First-principles data

compound & symmetry & case & functional & remark & result \\
\hline
InSe (indium monoselenide) & - & nanosheet & revPBE & - & EA 3.99 eV \\
Bi3Sb & Cm & (010) surface, 6.8 Å film & DFT-PBE & - & DOS within ~0.2 eV of E$_F$ 0.267 states/eV per atom \\
ordered Si$_{0.5}$Ge$_{0.5}$ & R$\bar{3}$m & P$_{Ge}$ (next to 4 Ge), substituted fraction x = 1/16 & DFT-r2SCAN & - & cell parameter a 3.925 angstrom; c lattice constant 38.16 angstrom; mean dopant–neighbour distance over the 4 closest atoms 2.409 angstrom; relative change in volume per atom -0.845 % \\
ordered Hf$_{0.25}$Zr$_{0.75}$Se$_2$ & P$\bar{3}$m1 & nanosheet, 1-layer-thick film & PBE+D3(BJ) & - & EA 5.13 eV \\
O$_9$Pb$_3$Ti$_2$Zr & Cmm2 & neutral v$_{Ti}$, 30-atom supercell & DFT-PBEsol & - & computed maximum gap around the Fermi energy 1.039 eV; computed energy separation between the highest filled and lowest empty states 0.771 eV \\
Al$_2$CoMn & P4/mmm & - & DFT-PBE & - & magnetic moment 0.37 Bohr magnetons per atom \\
ordered NiGe$_{0.5}$Si$_{0.5}$ & Pmc2$_1$ & (010) surface plane, film 11.3 angstroms in thickness & DFT-PBE & doubtful: it includes the strain energy of another functional's geometry & surface formation energy 2.03 J m⁻² \\
NbN & I41md & Si substituting for N, 1 in 18 & PET-OMat-S (machine-learned potential) & - & substitution energy 4.49 eV \\
ordered NiSe$_{0.5}$Te$_{0.5}$ & P4mm & - & SevenNet-l3i5 (machine-learned potential) & doubtful: it includes the strain energy of another functional's geometry & formation energy per atom -0.21 eV/atom \\
CN$_2$NbZr$_2$ & Imm2 & (010) surface plane, film 4.5 angstroms in thickness & optB88-vdW & - & vacuum work function 3.05 eV \\
Tc & Fm-3m & Mo substituting for Tc, 1 in 27 & PET-OMat-S (machine-learned potential) & - & substitution energy 0.26 eV \\
MoS$_3$Se$_3$W$_2$ & Cm & - & DFT-PBE & - & computed band-gap energy 0.85 eV \\